crystal	space group	functional	remark	magnetization M [Bohr magnetons per atom]
Ru2Zn3Sn2	Pnma	r2SCAN+rVV10	-	0.00
Sc2RhB6	Pbam	r2SCAN	-	0.00
O4 Se1 Si1 Sm2	#57	r2SCAN	4f moments left out	0.00
intermetallic RhCu8	#139	r2SCAN	-	0.00
Pb2(SO4)F2	C2/c	r2SCAN+rVV10	-	0.00
intermetallic Th6Cd23	#225	r2SCAN	-	0.07
O24 P6 Ra10 S1	#147	r2SCAN	-	0.00
lanthanum nickel silicide (LaNi2Si2)	#129	r2SCAN	-	0.00
lithium hexafluoroantimonate (LiSbF6)	#148	optB86b-vdW	-	0.00
intermetallic BaMg11Au	#12	r2SCAN	-	0.00
holmium cobalt silicide (HoCoSi2)	#63	r2SCAN	4f moments left out	0.00
Al2CS	I-42d	r2SCAN	-	0.00